DFT results

Q: What does r2SCAN shifted to the HSE06 gap give for cubic InLi5Cl8 in F-43m, No. 216?
A: The refractive index extrapolated to infinite wavelength is 1.70, the high-frequency dielectric constant is 2.90, the RI at 589 nm is 1.73, the Abbe number (νd) is 39, the direct absorption edge (α = 1 μm⁻¹) is 4.43 eV and the calculated onset energy in excess of the band gap Eg is 0.55 eV.

Task: estimate the DFT-r2SCAN result for Cs(NH3)NH2 in Pnma.
Answer: 11 component of the elastic stiffness tensor in Voigt notation 18.3 GPa, 12 component of the elastic stiffness tensor in Voigt notation 10.2 GPa, 13 component of the elastic stiffness tensor in Voigt notation 7.3 GPa, 22 component of the elastic stiffness tensor in Voigt notation 28.4 GPa, 23 component of the elastic stiffness tensor in Voigt notation 10.3 GPa and 33 component of the elastic stiffness tensor in Voigt notation 28.2 GPa

Task: estimate the DFT-r2SCAN result for trigonal GaPbSbO6 in P-31c, No. 163.
Answer: Ga–O nearest-neighbor distance 1.97 Å, Sb–O nearest-neighbor distance 1.98 Å and Pb–O nearest-neighbor distance 2.20 Å

Q: What does DFT-r2SCAN give for cubic IrRhCo4 in F-43m, No. 216?
A: The reflectivity at 450 nm is 49 %, the reflectivity at 550 nm is 57 %, the reflectivity at 633 nm is 67 % and the reflectivity at 650 nm is 67 %.

Task: estimate the DFT-r2SCAN result for cubic PdRhMgGe in F-43m, No. 216.
Answer: calculated band-gap energy 0.00 eV

Task: estimate the r2SCAN+rVV10 result for Ba3TeSe2 in P-3m1.
Answer: bandgap pressure coefficient αP -51.3 meV/GPa, calculated volumetric deformation potential of the energy gap 1.93 eV, calculated volume deformation potential of the minimum direct band gap 2.01 eV and incompressibility K 37.6 GPa

Task: estimate the r2SCAN+rVV10 shifted to the HSE06 gap result for hexagonal Bi2Sr3Na3Sb in P-62m, No. 189.
Answer: ordinary refractive index at 589 nm 4.19 and refractive index along the c axis at 589 nm 3.68

Q: What does DFT-r2SCAN give for trigonal IrAcNa2H8 in P-3m1, No. 164?
A: The CBM effective mass is 0.61 m_0.

Q: What does r2SCAN with spin–orbit coupling give for triclinic Ra2Po3 in P-1, No. 2?
A: The r²SCAN energy gap with spin-orbit interaction is 0.61 eV.

Q: What does DFT-HSE06 give for FeF3 in Pm-3m?
A: The calculated smallest valence-to-conduction band separation at the same k-point is 5.58 eV.

Task: estimate the r2SCAN+rVV10 result for BaNpS3 in Pnma.
Answer: barycentre of the filled part of the S 3p band referenced to the valence band edge Ev -2.17 eV

Task: estimate the r2SCAN+rVV10 result for triclinic C16H16O4S in P-1, No. 2.
Answer: energy separation between the two highest valence bands 0.16 eV

Task: estimate the DFT-r2SCAN result for kosnarite (KZP).
Answer: P–O nearest-neighbor distance 1.53 Å, Zr–O nearest-neighbor distance 2.07 Å and K–O nearest-neighbor distance 2.82 Å

Task: estimate the r2SCAN+rVV10 result for monoclinic RuCs3Cl6 in C2/m, No. 12.
Answer: NV (300 K) 6.3e+20 cm⁻³, energy separation to the next valence band of the same spin 0.00 eV and energy offset to the valence-band maximum of the other spin channel 0.36 eV

Q: What does DFT-r2SCAN give for orthorhombic ZnAu2MgSr2 in Ibam, No. 72?
A: The ωp is 4.27 eV, the Fermi velocity vF (rms) is 5.40 ×10⁵ m/s, the bulk resistivity × electron mean free path is 16.3 ×10⁻¹⁶ Ω m², the lowest plasma frequency ωp is 2.88 eV, the largest intraband plasma frequency is 5.05 eV and the product of resistivity and electron mean free path along the most favourable axis is 12.3 ×10⁻¹⁶ Ω m².

Q: What does DFT-r2SCAN give for monoclinic Al8Rh2Si in C2/m, No. 12?
A: The unscreened Drude plasma energy is 4.51 eV, the minimum unscreened plasma energy over polarizations is 4.14 eV, the lowest plasmon frequency is 18.10 eV, the solar absorptivity of the opaque material is 40 %, the daylight transmittance of a 10 nm film is 13 % and the hyperbolic bandwidth is 0.00 eV.